Calculated properties

Si-I, substitutional Pt, charge +1, spin 1/2, about C3v symmetry, nucleus: Si with 3 Si at 2.35 to 2.38 Å and 1 Pt at 2.36 Å, 3.93 Å from the atom with the most spin, mean of 3 alike
functional: r²SCAN on HSE06 geometries
remark: rough, as it's sensitive to the k-mesh; the isotropic part lacks core polarization
isotropic ²⁹Si hyperfine coupling a: -5.40 MHz
axial ²⁹Si hyperfine coupling b (A∥ = a + 2b): -4.06 MHz

4H-SiC, defect pair of substitutional F on the C site and a Si vacancy defect, 4H polytype, charge +2, spin 3/2, on the hexagonal site of Si and the quasi-cubic site of C, about Cs symmetry, nucleus: Si with 4 C at 1.84 to 1.89 Å, 1.84 Å from the atom with the most spin
functional: r²SCAN on HSE06 geometries
remark: a state with opposed spins is lower; not HSE06's ground state; the isotropic part lacks core polarization
isotropic ²⁹Si hyperfine coupling a: 12.0 MHz
axial ²⁹Si hyperfine coupling b (A∥ = a + 2b): 0.25 MHz

beta-Si3N4, defect pair of substitutional B on the Si site and substitutional O on the N site, charge -1, spin 1/2, on the N site with 3 Si at a mean 1.74 Å, about C1 symmetry, nucleus: Si with 4 N at 1.71 to 1.80 Å and 1 B at 2.27 Å, 2.27 Å from the atom with the most spin
functional: PBEsol on HSE06 geometries
remark: this charge is never the stable one; the isotropic part lacks core polarization
isotropic ²⁹Si hyperfine coupling a: -9.31 MHz
axial ²⁹Si hyperfine coupling b (A∥ = a + 2b): -11.7 MHz

α-quartz SiO2 (P3_221), defect pair of substitutional As on the Si site and an interstitial H atom, charge +1, spin 1/2, about C1 symmetry, nucleus: Si with 4 O at 1.60 to 1.65 Å, 3.19 Å from the atom with the most spin
functional: DFT-HSE06
remark: this charge is never the stable one; the isotropic part lacks core polarization
isotropic ²⁹Si hyperfine coupling a: -15.4 MHz
axial ²⁹Si hyperfine coupling b (A∥ = a + 2b): -1.50 MHz

Si2N2O (Cmc21), interstitial H, charge 0, spin 1/2, about Cs symmetry, nucleus: Si with 1 O at 1.62 Å and 3 N at 1.72 to 1.73 Å, 2.87 Å from the atom with the most spin, mean of 2 alike
functional: PBEsol on HSE06 geometries
remark: this charge is never the stable one; the isotropic part lacks core polarization
isotropic ²⁹Si hyperfine coupling a: -1.10 MHz
axial ²⁹Si hyperfine coupling b (A∥ = a + 2b): -0.55 MHz